Simulation summary

At the r2SCAN level, cubic cadmium telluride (CdTe) (No. 216) (stretched along [210], otherwise unconstrained) shows a lowest normal-mode frequency of a small supercell at tensile strain ε = 20% (centre-of-mass translations omitted, negative for an unstable mode) of 0.78 THz.

According to r2SCAN, cubic sodium chloride (NaCl) (No. 225) (under (001)[110] shear, all other stress components relaxed) has a minimum phonon frequency over q-points commensurate with a small supercell at a shear strain of 28% (excluding acoustic modes at Γ, imaginary given as negative) of 1.28 THz.

According to r2SCAN, rhombohedral germanium telluride (GeTe) (No. 160) (polar rhombohedral structure, shear on the (011̄1̄) plane along [101̄1], other stress components relaxed) has a minimum phonon frequency over q-points commensurate with a small supercell at a shear strain of 3.9% (excluding acoustic modes at Γ, imaginary given as negative) of 1.48 THz.

At the r2SCAN level, SiO2 (P42/mnm) (rutile-type structure, in tension along [001], other stresses relaxed) (remark: past the first instability in r2SCAN) shows a lowest normal-mode frequency of a small supercell at tensile strain ε = 17.5% (centre-of-mass translations omitted, negative for an unstable mode) of -4.38 THz and a lowest normal-mode frequency of a small supercell at tensile strain ε = 20% (centre-of-mass translations omitted, negative for an unstable mode) of -6.66 THz.

According to r2SCAN, cubic indium arsenide (InAs) (No. 216) ([111] tensile test under a steady hydrostatic tensile preload of 2 GPa, otherwise free to deform, stress and strain zeroed after preloading) has a lowest normal-mode frequency of a small supercell at tensile strain ε = 12.5% (centre-of-mass translations omitted, negative for an unstable mode) of 1.58 THz.

At the r2SCAN level, PtAl2 (Fm-3m) (fluorite-type structure, under a constant hydrostatic tension of 2 GPa, in tension along [100], other stresses relaxed, stress and strain counted from the hydrostatic state) (remark: past the first instability in r2SCAN) shows a lowest normal-mode frequency of a small supercell at tensile strain ε = 10% (centre-of-mass translations omitted, negative for an unstable mode) of 1.05 THz, a lowest normal-mode frequency of a small supercell at tensile strain ε = 12.5% (centre-of-mass translations omitted, negative for an unstable mode) of -0.61 THz, a lowest normal-mode frequency of a small supercell at tensile strain ε = 20% (centre-of-mass translations omitted, negative for an unstable mode) of -1.80 THz, a lowest normal-mode frequency of a small supercell at tensile strain ε = 30% (centre-of-mass translations omitted, negative for an unstable mode) of -2.06 THz and a lowest normal-mode frequency of a small supercell at tensile strain ε = 45% (centre-of-mass translations omitted, negative for an unstable mode) of -5.02 THz.

At the r2SCAN level, hexagonal IrAl₃ (No. 194) (Na₃As-type phase, under pure shear stress on (011̄0) along [21̄1̄0]) shows a minimum phonon frequency over q-points commensurate with a small supercell at a shear strain of 21% (excluding acoustic modes at Γ, imaginary given as negative) of 1.38 THz.

According to r2SCAN, cubic rhodium (Rh) (No. 225) (under (110)[11̄0] shear, all other stress components relaxed) (remark: run without spin, though a magnetic state lies lower at the highest stress) has a minimum phonon frequency over q-points commensurate with a small supercell at a shear strain of 14% (excluding acoustic modes at Γ, imaginary given as negative) of 1.58 THz.